First-principles data

Formula & Symmetry & Case & Method & Remark & Result \\
\hline
4H-carborundum & P6$_{3}$mc & O$_{C}$ center, C site with quasi-cubic stacking, spin magnetic moments of 1 μB in the +1 charge state and 0 μB in the 0 charge state, with the +1 state in a metastable atomic configuration & DFT-r2SCAN & - & mass-weighted displacement ΔQ between charge states +1 and 0 3.99 amu^½ Å; largest shift in atomic position between the relaxed +1 and 0 charge states 0.57 Å \\
diamond-cubic Ge & Fd-3m & interstitial H, charge -1, no free-carrier scattering & HSE06 (partly with r²SCAN force constants) + T-matrix and Boltzmann transport & the same calculation in r2SCAN missed its lab check on dopants that give free carriers; from a small supercell, whose images affect the defect strongly & 300 K lattice thermal conductivity at a defect density of 1E17 cm-3 66.5 W/m·K; lattice thermal conductivity κ$_{L}$ (300 K, 1e18 defects/cm³) 66.1 W/m·K; 300 K lattice thermal conductivity at a defect density of 1E19 cm-3 62.7 W/m·K; κ$_{latt}$(300 K) at a defect concentration of 1×10²⁰ cm⁻³ 47.7 W/m·K; κ$_{ph}$ (T = 300 K, n$_{def}$ = 1 × 10²¹ cm⁻³) 23.5 W/m·K \\
AlCp(CH$_{3}$CH(CH$_{2}$)CH$_{3}$)2(ad) → Al(CH$_{3}$CH(CH$_{2}$)CH$_{3}$)2(ad) + Cp(ad) on CoAl(110) (Al/Co-terminated) & - & - & optB88-vdW//rev-vdW-DF2 & the same calculation in rev-vdW-DF2 missed its lab check; the barrier may be too low, as DFT didn't follow the whole path & barrier height from the adsorbed reactant to the transition state 0.53 eV; apparent activation barrier, referenced to the gas-phase reactant -2.28 eV \\
NiP & Pbca & r2SCAN structure, axes a < c < b & DFT-PBEsol & - & areal ballistic conductance for transport normal to the (001) plane 0.294 ×10¹⁵ S/m²; areal ballistic conductance for transport normal to the (100) plane 0.292 ×10¹⁵ S/m²; areal ballistic conductance for transport normal to the (010) plane 0.340 ×10¹⁵ S/m²; areal ballistic conductance for transport normal to the (110) plane 0.313 ×10¹⁵ S/m²; areal ballistic conductance for transport normal to the (101) plane 0.299 ×10¹⁵ S/m²; areal ballistic conductance for transport normal to the (011) plane 0.315 ×10¹⁵ S/m² \\
freestanding ZrO$_{2}$ membrane with (101) faces and 8 cation layers, derived from the polar oIII polymorph (Pca2_1) & - & polar axis: c, cell: 1x2 (74 Å²), adsorbates: OH⁻ (positive face) and H⁺ (negative face), pairs per cell: 1 & r²SCAN+rVV10 & not checked against measurements & CN_eff (cation layer 1 from the polarization's positive face) 5.2; CN_eff (cation layer 2 from the polarization's positive face) 6.5; CN_eff (cation layer 3 from the polarization's positive face) 6.7; CN_eff (cation layer 4 from the polarization's positive face) 6.6; CN_eff (cation layer 5 from the polarization's positive face) 6.7; CN_eff (cation layer 6 from the polarization's positive face) 6.7 \\
gaseous GeMe3(NEtMe) & - & name: (ethylmethylamino)trimethylgermane & ωB97M-V without VV10//ωB97X-D3(BJ) & - & dipole moment 0.50 D \\
amorphous In-Zn oxide (In:Zn = 1:5) & - & O atom (bonded to 1 In and 3 Zn at 1.94 to 2.20 Å), defect-free, quenched sample 2 & HSE06 on r²SCAN geometries & such values missed their lab check; a learned potential made the glass; the sign means little, as η is near 1 & ¹⁷O quadrupole coupling C_Q (eQV_zz/h) 1.88 MHz \\
the reaction Ti(CH3)2* → Ti(CH2)(CH3)* + H* on Si-terminated TiSi(210) (axes b < c < a) & - & - & harmonic transition-state theory on RPBE//rev-vdW-DF2 & - & log10(k$_{1}$/s⁻¹), forward step, T = 200 °C 2.5; log10(k$_{1}$/s⁻¹), forward step, T = 300 °C 4.3; log10(k$_{1}$/s⁻¹), forward step, T = 400 °C 5.7; log10(k$_{rev}$/s⁻¹) at 300 °C, per site at unit coverages 9.7 \\
amorphous hydrogenated silicon nitride (SiN:H) with 20 atomic percent hydrogen (simulation cell Si$_{44}$N$_{62}$H$_{26}$) & - & reaction Si-H + H2 → Si-H + H2 of one molecule with one Si-H bond, single site chosen for low product energy, bond length: 1.47 Å, attacked Si coordination: 1 H + 3 N, leaving H coordination: 1 Si & r²SCAN+rVV10 & the glass is a bond-switching model; other bonds change too & ZPE of the transition state minus that of the free gas and the empty glass 0.10 eV \\
2H-phase MoSe$_{2}$ (P63/mmc) with 2% Re-for-Mo substitution (dopant concentration 3.2×10²⁰ cm⁻³) & - & layered bulk, neutral dopants in a periodic supercell, undoped r2SCAN+rVV10 lattice parameters, without SOC & LAK on r²SCAN+rVV10 geometries & not checked against measurements & supercell magnetic moment per dopant atom 0.54 μB; on-site magnetic moment of rhenium 0.27 μB; magnetic moment on the atoms neighboring Re 0.01 μB \\
wurtzite AlN & P63mc & P on Al's site, charge -2, P relaxed off the site & DFT-HSE06 & - & smallest eigenvalue of the on-site force-constant matrix of P 12.5 eV/Å²; on-site force constant of P along the intermediate principal axis 15.0 eV/Å²; on-site force constant of P along the stiffest direction 19.1 eV/Å² \\
H/Si(111) at a coverage of one H on every top-layer Si atom & - & etch step (*Si)SiBr3 + HCl(g) → *SiH + SiBr3Cl(g) (HCl breaking the last Si-Si back bond), 1.15 nm² supercell & r²SCAN+rVV10 & not checked against measurements & adsorption energy ΔE$_{ads}$ of the unreacted species (more negative = more strongly bound) -0.21 eV; reaction energy ΔE$_{r}$ (free reactants → free products) -0.45 eV; energy of reaction from infinitely separated reactants to surface-bound products prior to desorption -0.67 eV; desorption energy of the gas-phase product 0.22 eV \\
bare (0001)-oriented ruthenium surface & - & ordered monolayer of the alkyne C14H26 (R-C≡CH → RCC* + ½ H2, R = dodecyl), 1-molecule cell, 3.97 molecules/nm² & r²SCAN+rVV10 on rev-vdW-DF2 geometries & not checked against measurements & grafting energy per molecule from the vapour onto the ungrafted surface (favourable when negative) -3.77 eV; work function of the unfunctionalized surface 5.16 eV \\
low-density amorphous structure of InGaZnO$_{4}$ at 5.53 grams per cubic centimetre & - & O atom (of a hydroxyl; neighbours Ga at 1.92 Å (which has 4 O), Zn at 1.96 Å (4 O), Zn at 2.39 Å (5 O); H at 0.974 Å; 0.97 Å from the defect) at interstitial H (charge +1; as a hydroxyl; nearest metals Zn at 2.3 Å, Ga at 2.4 Å, Zn at 2.8 Å, Zn at 2.9 Å and Zn at 3.1 Å) & r²SCAN ΔSCF & a learned potential made the glass; without the cell's charged background, about 0.2 eV higher per unit of positive charge & core-electron binding energy shift ΔCEBE of O 1s from the O mean in the defect-free film 2.08 eV \\
the reaction (Cp)* → cyclo[CCHCHCHCH]* + H* on Si-terminated ZrSi2(021) (axes c < a < b) & - & - & RPBE//rev-vdW-DF2 & not checked against measurements & reaction energy with each species adsorbed separately -0.41 eV \\
zinc-blende Al$_{0.75}$Sc$_{0.25}$N doped with 12.5% Be on the cation sublattice and compensated by 4.17% vacancies on the N sublattice & - & zero stress, one Al$_{30}$Sc$_{12}$Be$_{6}$N$_{46}$ special quasirandom structure (SQS) & DFT (LDA) & not checked against measurements & lattice constant a 4.427 Å \\
wurtzite-structure ZnO & - & (0001) growth plane, -2% biaxial strain & DFT (LDA) & not checked against measurements & lattice constant a 3.124 Å; c 5.258 Å \\
Al$_{3}$Ru$_{2}$ & I4/mmm & O$_{i}$ center, H$_{2}$O and H$_{2}$ partial pressures of 1 bar each, compound formation neglected & PBEsol on rescaled r²SCAN geometries & not checked against measurements & log10 of the oxygen solubility (atoms per host atom) at 100 °C -18.6; log10 of the oxygen solubility (atoms per host atom) at 400 °C -11.2; log10 of the oxygen solubility (atoms per host atom) at 800 °C -7.6 \\
bare Co(0001) & - & ordered monolayer of the amine C4H11N (R-NH2 → RNH2*, R = butyl), 3.81 molecules per nm², 1 per cell & rev-vdW-DF2 & not checked against measurements & grafting energy per molecule from the vapour onto the ungrafted surface (favourable when negative) -1.08 eV; monolayer formation energy per unit area from the uncoated surface and the gas (negative if favourable) -4.1 eV/nm²; work function of the unfunctionalized surface 5.23 eV \\
gaseous CH2C(NH2)NH2 & - & 10 Pa mixed with 100 Pa of N$_{2}$ & unimolecular rate theory on ωB97M-V//PBE0-D3(BJ) & this method missed its lab check on main-group rates; faster routes may be missing & log10(k$_{max}$ / s⁻¹) for total one-step unimolecular decomposition at 100 °C, with k$_{max}$ an upper bound -33.4; log10(k$_{max}$ / s⁻¹) for total one-step unimolecular decomposition at 200 °C, with k$_{max}$ an upper bound -22.7; log10(k$_{max}$ / s⁻¹) for total one-step unimolecular decomposition at 300 °C, with k$_{max}$ an upper bound -15.7; log10(k$_{max}$ / s⁻¹) for total one-step unimolecular decomposition at 400 °C, with k$_{max}$ an upper bound -10.8; temperature where the upper bound to the summed rate of one-step unimolecular decomposition pathways equals 0.01 s⁻¹ 705 °C \\
zinc-blende-type Al$_{0.67}$Sc$_{0.33}$N alloyed with La at a cation fraction of 16.7% & - & zero stress, one Al$_{24}$Sc$_{16}$La$_{8}$N$_{48}$ special quasirandom structure (SQS) & r²SCAN+rVV10 & - & effective CN of N 3.4; average bond length of N 1.998 Å \\
pair of Cl-on-S defects facing each other across a suspended 2H-MoS$_{2}$ monolayer & - & - & r²SCAN+rVV10 + spin-orbit coupling & such values missed their lab check & acceptor ionization energy (0/-) 2.02 eV; E$_{c}$ − ε(0/-) -0.29 eV; vacuum-aligned ε(0/-1) -4.11 eV \\
metallic rhodium & Fm-3m & Pd on Rh's site at the intrinsic stacking fault on (111) & RPBE on r²SCAN geometries & not checked against measurements & segregation energy at the site closest to the fault plane (negative = bound) -0.028 eV \\
gaseous Zr(OiPr)3⁺ & - & singlet, cation of: triisopropoxozirconium & ωB97X-D3(BJ) & - & Zr–O interatomic distance (central atom to ligand) 1.870 Å; O–Zr–O interatomic angle 112 ° \\
V_O + NH complex near the a-Al$_{2}$O$_{3}$/a-InGaZn$_{4}$O$_{7}$ interface & - & distance from interface 1 into the amorphous Al$_{2}$O$_{3}$: 0.2 Å & DFT-HSE06 & one site in one model; shallow levels aren't counted; the passivant doesn't stay bonded at the defect & most stable defect charge state with the Fermi energy at the amorphous InGaZn$_{4}$O$_{7}$ valence-band edge 2 e; equilibrium defect charge in the n-type limit, E$_{F}$ = E$_{C}$ of amorphous InGaZn$_{4}$O$_{7}$ 0.00 e \\
NH$_{3}$_ads + Cl_ads → NH$_{2}$_ads + HCl_ads over PtSi(011) with Si termination (cell axes b < a < c) & - & - & harmonic transition-state theory on rev-vdW-DF2 & this method missed its lab check on barriers & 200 °C forward rate constant per site at unit coverages, log10(k/s⁻¹) 1.4; 300 °C forward rate constant per site at unit coverages, log10(k/s⁻¹) 3.7; 400 °C forward rate constant per site at unit coverages, log10(k/s⁻¹) 5.3; log10(k$_{rev}$/s⁻¹) at 300 °C, per site at unit coverages 12.3 \\
reaction Ir(cod)(Cp)* + O* → Ir(cod)* + cyclo[CH(O)CHCHCHCH]* on Ir(211) & - & cod: 1,5-cyclooctadiene & harmonic transition-state theory on optB88-vdW//rev-vdW-DF2 & the same calculation in rev-vdW-DF2 missed its lab check on barriers; the path may rise further; a much lower path may exist; only an estimate, as no saddle converged & 200 °C forward rate constant per site at unit coverages, log10(k/s⁻¹) -4.7; 300 °C forward rate constant per site at unit coverages, log10(k/s⁻¹) -1.7; 400 °C forward rate constant per site at unit coverages, log10(k/s⁻¹) 0.4; log10(k$_{rev}$/s⁻¹) at 300 °C, per site at unit coverages -24.0 \\
OH-terminated amorphous Al$_{2}$O$_{3}$ (7.2 OH nm⁻²) & - & reaction MoCl5 → MoCl4* + Cl* at a full inhibitor layer of hexanethiol (bound by HexSH + OH* → C6H13S* + H2O; 4.5 per nm²), less one molecule per cell,, 1.11 nm² surface unit cell & HSE06-D3(BJ)//r²SCAN+rVV10 & not checked against measurements; one patch of a glass that a learned potential made; the slab has a lower form; the top may be a constrained point on the way into the layer & apparent activation energy relative to the separated reactants -0.19 eV; reaction barrier from the adsorbed state 0.72 eV; transition-state energy difference between the inhibited and uninhibited surfaces (inhibited − uninhibited, each at its best site) 1.77 eV \\
transition state of the gas-phase reaction Hf(CH3O)(MeCp)2(CH3) + cyclo[NHSiH2NHSiH2] → Hf(NHSiH2NHSiH2OCH3)(MeCp)2(CH3) & - & singlet path, step 2 of 2; second reactant: a molecular model of a silazane ring of two Si; surface modeled: silicon nitride & ωB97X-D3(BJ) & - & Hf–O distance (bond broken in the reaction) 2.80 Å; Mayer bond index of the Hf-O bond that the reaction cleaves 0.11; Si–N distance (bond broken in the reaction) 2.38 Å; Mayer bond index of the Si-N bond that the reaction cleaves 0.31; separation of the hafnium and nitrogen atoms between which the reaction forms a bond 2.15 Å; Hf-N Mayer bond order (bond formed by the reaction) 0.80 \\
half-monolayer (2×1) phase of O in triply coordinated sites on Mo(110) & - & O atom (bonded to 3 Mo of the surface) of reacted N2O (split into N2 (on Mo) and O (on Mo)), coverage 0.89 × 10¹⁴ cm⁻² & RPBE ΔSCF on r²SCAN+rVV10 geometries & other products may be lower & binding energy E$_{b}$ of the oxygen 1s level with respect to the Fermi energy after calibration to one experimental line 530.13 eV \\
indium-doped SiGe (F-43m) with a dopant concentration of 7.3×10²⁰ atoms/cm³ (3.12% of the silicon replaced) & - & non-SOC calculation, ordered alloy host at its undoped r2SCAN lattice constants, periodic neutral impurity array & LAK on r²SCAN geometries & not checked against measurements & calculated band gap E$_{g}$ of the undoped host 1.112 eV \\
B-doped wurtzite Al$_{0.67}$Sc$_{0.33}$N with B on 8.33% of cation sites & - & (0001) film, +3% biaxial strain, one Al$_{28}$Sc$_{16}$B$_{4}$N$_{48}$ SQS & DFT-PBEsol & the same calculation in r2SCAN+rVV10 missed its lab check & ε∞ (E ⊥ c) 5.67; ε$_{∞}$ parallel to c 6.13 \\